Formula	Case	Functional	Remark	Result
wurtzite Al0.75Sc0.25N carrying Zn on the cation sublattice at 4.17% site occupancy and O on the anion sublattice at 4.17% site occupancy	no applied stress, one SQS realization with cell contents Al34Sc12Zn2N46O2, uniformly poled (one domain)	GGA-PBEsol	not checked against measurements	elastic stiffness coefficient c11 (Voigt notation) 301 GPa; elastic stiffness coefficient c12 (Voigt notation) 141 GPa; elastic stiffness coefficient c13 (Voigt notation) 126 GPa; elastic stiffness coefficient c33 (Voigt notation) 224 GPa; elastic stiffness coefficient c44 (Voigt notation) 93 GPa
wurtzite AlN with Sc on 8.33% of the cation sites	(0001) film at 0% biaxial strain, one quasi-random Al44Sc4N48 cell, single domain	DFT-LDA	not checked against measurements	elastic stiffness coefficient c11 (Voigt notation) 368 GPa; elastic stiffness coefficient c12 (Voigt notation) 148 GPa; elastic stiffness coefficient c13 (Voigt notation) 124 GPa; elastic stiffness coefficient c33 (Voigt notation) 315 GPa; elastic stiffness coefficient c44 (Voigt notation) 110 GPa
Hf0.5Zr0.5O2 (polar orthorhombic, Pca2_1) co-doped with Y on 3.12% and Ga on 3.12% of cation sites, with charge-compensating vacancies on 1.56% of the O sublattice	zero stress, single Hf15Zr15YGaO63 SQS, single domain, axis 1 ∥ long axis, axis 3 ∥ P (fluorite reference)	r2SCAN+rVV10	not checked against measurements	elastic stiffness coefficient c11 (Voigt notation) 358 GPa; elastic stiffness coefficient c22 (Voigt notation) 396 GPa; elastic stiffness coefficient c33 (Voigt notation) 392 GPa; elastic stiffness coefficient c23 (Voigt notation) 133 GPa; elastic stiffness coefficient c13 (Voigt notation) 112 GPa; elastic stiffness coefficient c12 (Voigt notation) 149 GPa
wurtzite AlN co-doped with Be (4.17% of cation sites) and Ge (4.17% of cation sites)	no applied stress, one SQS realization with cell contents Al44Be2Ge2N48, uniformly poled (one domain)	r²SCAN	not checked against measurements	elastic stiffness coefficient c11 (Voigt notation) 404 GPa; elastic stiffness coefficient c12 (Voigt notation) 135 GPa; elastic stiffness coefficient c13 (Voigt notation) 103 GPa; elastic stiffness coefficient c33 (Voigt notation) 384 GPa; elastic stiffness coefficient c44 (Voigt notation) 122 GPa
polar orthorhombic (space group No. 29) HfO2 with Sn on 3.12% of cation sites and uncompensated V_O on 1.56% of the O sublattice	zero stress, single Hf31SnO63 SQS, single domain, axis 1 ∥ long axis, axis 3 ∥ P (fluorite reference)	GGA-PBEsol	not checked against measurements	elastic stiffness coefficient c11 (Voigt notation) 371 GPa; elastic stiffness coefficient c22 (Voigt notation) 373 GPa; elastic stiffness coefficient c33 (Voigt notation) 371 GPa; elastic stiffness coefficient c23 (Voigt notation) 122 GPa; elastic stiffness coefficient c13 (Voigt notation) 108 GPa; elastic stiffness coefficient c12 (Voigt notation) 139 GPa
wurtzite AlN co-doped with Mg (16.7% of cation sites) and Zr (16.7% of cation sites)	(0001) film, -1% biaxial strain, one Al32Mg8Zr8N48 SQS, single-domain	r2SCAN+rVV10	not checked against measurements	elastic stiffness coefficient c11 (Voigt notation) 315 GPa; elastic stiffness coefficient c12 (Voigt notation) 148 GPa; elastic stiffness coefficient c13 (Voigt notation) 123 GPa; elastic stiffness coefficient c33 (Voigt notation) 258 GPa; elastic stiffness coefficient c44 (Voigt notation) 91 GPa
polar orthorhombic (Pca21) ZrO2 with La on 6.25% of the cation sites and H on 3.12% of the anion sites	zero stress, single Zr30La2O62H2 SQS, single domain, axis 1 ∥ long axis, axis 3 ∥ P (fluorite reference)	r²SCAN	not checked against measurements	elastic stiffness coefficient c11 (Voigt notation) 322 GPa; elastic stiffness coefficient c22 (Voigt notation) 360 GPa; elastic stiffness coefficient c33 (Voigt notation) 354 GPa; elastic stiffness coefficient c23 (Voigt notation) 122 GPa; elastic stiffness coefficient c13 (Voigt notation) 96 GPa; elastic stiffness coefficient c12 (Voigt notation) 126 GPa
polar orthorhombic (Pca21) HfO2 with Si on 3.12% of the cation sites and Sn on 3.12% of the cation sites	stress-free, one quasi-random Hf30SiSnO64 cell, single domain, axis 1 the long one and 3 along the polarization as counted from fluorite	r2SCAN+rVV10	not checked against measurements	elastic stiffness coefficient c11 (Voigt notation) 324 GPa; elastic stiffness coefficient c22 (Voigt notation) 383 GPa; elastic stiffness coefficient c33 (Voigt notation) 394 GPa; elastic stiffness coefficient c23 (Voigt notation) 125 GPa; elastic stiffness coefficient c13 (Voigt notation) 88 GPa; elastic stiffness coefficient c12 (Voigt notation) 114 GPa
wurtzite AlN with Mg on 8.33% of the cation sites and Hf on 8.33% of the cation sites	(0001) film at -1% biaxial strain, one quasi-random Al40Mg4Hf4N48 cell, single domain	r²SCAN	not checked against measurements	elastic stiffness coefficient c11 (Voigt notation) 372 GPa; elastic stiffness coefficient c12 (Voigt notation) 151 GPa; elastic stiffness coefficient c13 (Voigt notation) 116 GPa; elastic stiffness coefficient c33 (Voigt notation) 332 GPa; elastic stiffness coefficient c44 (Voigt notation) 105 GPa
wurtzite GaN co-doped with Ca (12.5% of cation sites) and Zr (12.5% of cation sites)	no applied stress, one SQS realization with cell contents Ga36Ca6Zr6N48, uniformly poled (one domain)	r2SCAN+rVV10	not checked against measurements	elastic stiffness coefficient c11 (Voigt notation) 267 GPa; elastic stiffness coefficient c12 (Voigt notation) 132 GPa; elastic stiffness coefficient c13 (Voigt notation) 111 GPa; elastic stiffness coefficient c33 (Voigt notation) 244 GPa; elastic stiffness coefficient c44 (Voigt notation) 72 GPa
Ga-doped wurtzite Al0.75Sc0.25N with Ga on 8.33% of cation sites	(0001) film, -2% biaxial strain, one Al32Sc12Ga4N48 SQS, single-domain	DFT-LDA	not checked against measurements	elastic stiffness coefficient c11 (Voigt notation) 344 GPa; elastic stiffness coefficient c12 (Voigt notation) 171 GPa; elastic stiffness coefficient c13 (Voigt notation) 139 GPa; elastic stiffness coefficient c33 (Voigt notation) 296 GPa; elastic stiffness coefficient c44 (Voigt notation) 86 GPa
wurtzite GaN with Sc on 4.17% of the cation sites	stress-free, one quasi-random Ga46Sc2N48 cell, single domain	DFT-LDA	not checked against measurements	elastic stiffness coefficient c11 (Voigt notation) 353 GPa; elastic stiffness coefficient c12 (Voigt notation) 139 GPa; elastic stiffness coefficient c13 (Voigt notation) 106 GPa; elastic stiffness coefficient c33 (Voigt notation) 383 GPa; elastic stiffness coefficient c44 (Voigt notation) 92 GPa
wurtzite AlN co-doped with Zn (8.33% of cation sites) and Ta (4.17% of cation sites)	no applied stress, one SQS realization with cell contents Al42Zn4Ta2N48, uniformly poled (one domain)	HSE	not checked against measurements	elastic stiffness coefficient c11 (Voigt notation) 375 GPa; elastic stiffness coefficient c12 (Voigt notation) 139 GPa; elastic stiffness coefficient c13 (Voigt notation) 114 GPa; elastic stiffness coefficient c33 (Voigt notation) 342 GPa; elastic stiffness coefficient c44 (Voigt notation) 112 GPa
Lu-doped wurtzite AlN with Lu on 41.7% of cation sites	no applied stress, one SQS realization with cell contents Al28Lu20N48, uniformly poled (one domain)	r2SCAN+rVV10	not checked against measurements	elastic stiffness coefficient c11 (Voigt notation) 263 GPa; elastic stiffness coefficient c12 (Voigt notation) 135 GPa; elastic stiffness coefficient c13 (Voigt notation) 130 GPa; elastic stiffness coefficient c33 (Voigt notation) 198 GPa; elastic stiffness coefficient c44 (Voigt notation) 84 GPa
wurtzite Al0.67Sc0.33N with Si on 2.08% of the cation sites and C on 2.08% of the anion sites	stress-free, one quasi-random Al31Sc16SiCN47 cell, single domain	r²SCAN	not checked against measurements	elastic stiffness coefficient c11 (Voigt notation) 313 GPa; elastic stiffness coefficient c12 (Voigt notation) 149 GPa; elastic stiffness coefficient c13 (Voigt notation) 131 GPa; elastic stiffness coefficient c33 (Voigt notation) 214 GPa; elastic stiffness coefficient c44 (Voigt notation) 104 GPa
polar orthorhombic (space group No. 29) Hf0.5Zr0.5O2 with Sc on 6.25% of cation sites, compensating V_O on 1.56% and uncompensated V_O on 1.56% of O sites	zero stress, single Hf15Zr15Sc2O62 SQS, single domain, axis 1 ∥ long axis, axis 3 ∥ P (fluorite reference)	GGA-PBEsol	not checked against measurements	elastic stiffness coefficient c11 (Voigt notation) 357 GPa; elastic stiffness coefficient c22 (Voigt notation) 369 GPa; elastic stiffness coefficient c33 (Voigt notation) 363 GPa; elastic stiffness coefficient c23 (Voigt notation) 126 GPa; elastic stiffness coefficient c13 (Voigt notation) 114 GPa; elastic stiffness coefficient c12 (Voigt notation) 144 GPa